decomposition of SiBrCl* into SiBr* and Cl* over Si/Ti-terminated TiSi₂(131) in the C54 phase (lattice constants ordered a < b < c)
functional: harmonic transition-state theory on r2SCAN+rVV10//rev-vdW-DF2
remark: the same calculation in rev-vdW-DF2 missed its lab check on barriers; a lower minimum than the products' lies just after the saddle
log10 of the reverse rate constant in s⁻¹ at 300 °C, per site at unit coverages: 13.1

gas-phase dissociative ionization e⁻ + GaBr3(py) → GaBr3 + pyridine⁺ + 2 e⁻, py: pyridine
functional: ωB97M-V//ωB97X-D3(BJ)
remark: not checked against measurements
minimum energy thermochemically required for the reaction at 0 K: 10.52 eV

Al at the coincidence interface of Rh(111) with β-Si3N4(0001), substituting on the most open Rh site, one solute atom per 1.56 nm², matched at 25:3 surface cells, rotated by 30°, Si3N4 strained by 2% and 2%
functional: r²SCAN
remark: not checked against measurements; an idealized interface, with no sites tried inside the Si3N4
segregation energy relative to a substitutional site in bulk Rh (negative = favorable segregation): -0.21 eV

β-Si3N4(0001) with 6.0 NH2 and 6.0 NH per nm², band of the scissor of NH2 bonded to Si (6 modes per cell) at the reacting site after the step N-MoF5* + N2H4 → N-MoF4(NHNH2)* + HF (earlier: MoF6 binds at N-H and loses F as HF; one surface proton had also moved), 1.5 nm² cell
functional: r2SCAN+rVV10
remark: such values missed their lab check in r2SCAN+rVV10; the product may have lower forms
minimum harmonic wavenumber among the band's modes: 1530 cm^-1
upper end of the band's harmonic frequency range: 1593 cm^-1
vibrational wavenumber (harmonic, probing field normal to the surface): 1562 cm^-1
infrared absorption wavenumber (harmonic approx., in-plane field): 1576 cm^-1

hydroxylated monoclinic ZrO₂(-111) surface (4.5 bridging OH/nm²), surface Zr atom (bonded to 6 O, and to S of the adsorbate; 1.6 Å below the adsorbate-free surface's top heavy atom) beside intact adsorbed EtSH, θ = 0.75 nm⁻²
functional: r2SCAN ΔSCF on r2SCAN+rVV10 geometries
remark: its lab check passed, but had no case like this; at best metastable, as a reacted form is lower; less sure for a transition metal in a compound
EB(Zr 3d5/2) − EB(substrate Zr 3d5/2): -0.26 eV
initial-state term of ΔEB(Zr 3d5/2) relative to the substrate line: -0.32 eV
relaxation contribution to the Zr 3d5/2 chemical shift with respect to the substrate peak: 0.06 eV

zirconium diboride (ZrB₂) (P6/mmm), H hopping between interstitial positions, highest saddle point along the three-dimensional migration path, H with 2 B in its first coordination shell
functional: r²SCAN
remark: rough, from a coarse k-mesh
defect relaxation volume: 3.9 Å³

near-interfacial C_i defect in the SiO₂-on-4H-SiC(1-100) structure, 3.9 Å into the 4H-SiC from interface 1, bonded to 1 C + 2 Si at charge +2, bonded to 1 C + 3 Si at charge -2
functional: HSE06
remark: one site in one model
net spin magnetic moment in charge state 0: 0.00 μB
d_min of the C atom (bond to C, q = 0): 1.528 Å
intrinsic atomic orbital charge, C atom, q = 0: -0.81 e

elementary step CH₃C(O)CC(CH₃)O* → CH₃CCC(CH₃)O* + O* at the Al/Rh-terminated (110) surface of RhAl
functional: harmonic transition-state theory on rev-vdW-DF2
remark: this method missed its lab check on barriers
log₁₀ of the forward rate constant kf (s⁻¹) at 200 °C: 5.1
log₁₀ of the forward rate constant kf (s⁻¹) at 300 °C: 6.3
log₁₀ of the forward rate constant kf (s⁻¹) at 400 °C: 7.2
log10 of the reverse rate constant in s⁻¹ at 300 °C, per site at unit coverages: 3.7